Simulation summary

At the GGA-PBEsol level, In2Te5 (space group I4/m) shows a hole effective mass (harmonic mean over directions) of 0.286 m0, a Hill-averaged shear modulus GH of 15.24 GPa, a polycrystalline Young's modulus (Hill) of 36.45 GPa, an elastic stiffness c11 of 43.01 GPa and an elastic stiffness c12 of 4.02 GPa.
According to AM05, KRbNa2S2 (space group P4mm, #99) (remark: doubtful) has a hole effective mass (harmonic mean over directions) of 1.461 m0.
At the GGA-PBEsol level, Mg6Se2TeS3 (space group P1, #1) (remark: doubtful) shows a hole effective mass (harmonic mean over directions) of 0.665 m0.
At the AM05 level, ordered Sc2Te0.5Se2.5 (space group C2, #5) shows a hole effective mass (harmonic mean over directions) of 0.351 m0 and a mixing enthalpy with respect to R-3c Sc2Se3 and R-3c Sc2Te3 of 14.10 meV atom⁻¹.
According to vdW-DF2, KHSe (space group I4mm, #107) has a hole effective mass (harmonic mean over directions) of 0.887 m0.
At the HSE12s level, Ag2HgGeS3Se (space group Cm) (remark: doubtful) shows a hole effective mass (harmonic mean over directions) of 0.374 m0.
At the vdW-DF3-opt1 level, Sr2InO3F (space group P4/nmm, #129) shows a hole effective mass (harmonic mean over directions) of 0.847 m0.
At the SCAN+rVV10 level, LaTaN2Se (space group P4mm, #99) shows a hole effective mass (harmonic mean over directions) of 0.412 m0.
At the GGA-PBEsol level, Lu2AlGaW2O12 (space group P-3, #147) (remark: doubtful) shows a hole effective mass (harmonic mean over directions) of 2.232 m0.
According to r²SCAN, RbNaMg2P2 (space group P4mm, #99) (remark: doubtful) has a hole effective mass (harmonic mean over directions) of 0.756 m0.
According to OFR2, CuAlSi2O6 (space group R32, #155) (remark: doubtful) has a hole effective mass (harmonic mean over directions) of 2.969 m0.
According to optB88-vdW, Zn2SCl2 (space group P-3m1) has a hole effective mass (harmonic mean over directions) of 0.622 m0, a Hill-averaged shear modulus GH of 18.43 GPa, a polycrystalline Young's modulus (Hill) of 48.20 GPa, an elastic stiffness c11 of 102.9 GPa and an elastic stiffness c12 of 36.93 GPa.
According to r²SCAN, Si4Se5SO2 (space group C2, #5) has a hole effective mass (harmonic mean over directions) of 1.293 m0, an ω_max(Γ) of the simulation cell of 1012 cm-1 and a mixing enthalpy with respect to C2 Si2S3O and C2 Si2Se3O of 1.378 meV atom⁻¹.
At the GGA-PBEsol level, TiPt2O6 (space group P-31m, #162) (remark: doubtful) shows a hole effective mass (harmonic mean over directions) of 1.485 m0.
At the LDA level, Al3BSb3As (space group Amm2, #38) shows a hole effective mass (harmonic mean over directions) of 0.181 m0, an ω_max(Γ) of the simulation cell of 535.4 cm-1 and a mixing enthalpy with respect to Amm2 Al3BSb4 and Amm2 Al3BAs4 of -39.32 meV atom⁻¹.
According to GGA-PBEsol, SnHg3ZnS5 (space group R3m, #160) has a hole effective mass (harmonic mean over directions) of 0.175 m0.
According to r²SCAN, YScIn2N4 (space group P4mm) (remark: doubtful) has a hole effective mass (harmonic mean over directions) of 0.752 m0.
According to r2SCAN+D3(BJ)-ATM, Mg2Cd4S3Se3 (space group P3m1, #156) has a hole effective mass (harmonic mean over directions) of 0.501 m0.
At the GGA-PBEsol level, K2MgGeSe3S (space group Cm, #8) shows a hole effective mass (harmonic mean over directions) of 0.809 m0, a Hill-averaged shear modulus GH of 13.88 GPa, a polycrystalline Young's modulus (Hill) of 35.07 GPa, an ω_max(Γ) of the simulation cell of 359.0 cm-1, a mixing enthalpy with respect to I-42m K2MgGeSe4 and I-42m K2MgGeS4 of 3.156 meV atom⁻¹ and a Voigt-Reuss-Hill Poisson ratio ν_VRH of 0.263.
At the GGA-PBEsol level, SnPbGeTe3 (space group Cc, #9) (remark: doubtful) shows a hole effective mass (harmonic mean over directions) of 0.142 m0.
According to WC, AgGaGeSe4 (space group I-4, #82) has a hole effective mass (harmonic mean over directions) of 0.235 m0.
According to HSE06, InAl3P2Bi2 (space group Amm2, #38) has a hole effective mass (harmonic mean over directions) of 0.210 m0, a Hill-averaged shear modulus GH of 32.45 GPa, a polycrystalline Young's modulus (Hill) of 82.39 GPa, an ω_max(Γ) of the simulation cell of 374.3 cm-1, a Voigt-Reuss-Hill Poisson ratio ν_VRH of 0.269 and a longitudinal acoustic velocity (polycrystalline average) of 4.446 km/s.
At the r2SCAN+D3(BJ) level, LaAt3 (space group Cmcm, #63) shows a hole effective mass (harmonic mean over directions) of 0.459 m0.
At the GGA-PBEsol level, Mg6TeS5 (space group Cm, #8) (remark: doubtful) shows a hole effective mass (harmonic mean over directions) of 0.955 m0.
According to LDA, Ca4TeO3 (space group Pm-3m, #221) has a hole effective mass (harmonic mean over directions) of 0.410 m0, a Hill-averaged shear modulus GH of 51.27 GPa, a polycrystalline Young's modulus (Hill) of 125.3 GPa, an ω_max(Γ) of the simulation cell of 434.0 cm-1, a Voigt-Reuss-Hill Poisson ratio ν_VRH of 0.222 and a longitudinal acoustic velocity (polycrystalline average) of 6.166 km/s.
According to r²SCAN, Sr2CdPAs (space group P2_1/m, #11) has a hole effective mass (harmonic mean over directions) of 0.256 m0.
According to r²SCAN, Na3YO3 (space group Pm-3m, #221) has a hole effective mass (harmonic mean over directions) of 0.767 m0.
At the r2SCAN+D3(BJ) level, CaLi2S2 (space group P-3m1, #164) shows a hole effective mass (harmonic mean over directions) of 0.655 m0.
According to AM05, SrCO3 (space group Imm2, #44) (remark: doubtful) has a hole effective mass (harmonic mean over directions) of 3.530 m0.
At the GGA-PBEsol level, HfGeO4 (space group I-4m2, #119) (remark: doubtful) shows a hole effective mass (harmonic mean over directions) of 3.804 m0.
At the GGA-PBEsol level, Rb3K3TeS2Se3 (space group R3, #146) shows a hole effective mass (harmonic mean over directions) of 1.936 m0, a Hill-averaged shear modulus GH of 7.00 GPa, a polycrystalline Young's modulus (Hill) of 18.35 GPa, an ω_max(Γ) of the simulation cell of 357.4 cm-1, a mixing enthalpy with respect to P3m1 RbKTeSe and P3m1 RbKSSe of 6.710 meV atom⁻¹ and a Voigt-Reuss-Hill Poisson ratio ν_VRH of 0.311.
At the r²SCAN level, MgHg2Se2Te (space group Imm2, #44) shows a hole effective mass (harmonic mean over directions) of 0.134 m0.